First-principles data

intermetallic SrHg3Ga in I4mm, #107, under uniaxial strain of -1.5% in the [100] direction by HSE06 hybrid DFT -> DOS within ~0.2 eV of EF 0.366 states/eV per atom, strain-induced change in total energy 1.029 meV per atom, uniaxial stress (+ tensile, − compressive) -0.873 GPa
intermetallic AgNiZn2 in P4/mmm, #123, constrained to the RhNiZn2 lattice by vdW-DF-cx -> DOS within ~0.2 eV of EF 0.407 states/eV per atom, mean magnitude of the group velocity on the Fermi surface 7.482 10⁵ m/s, largest local magnetic moment (spin contribution) 0.000 μB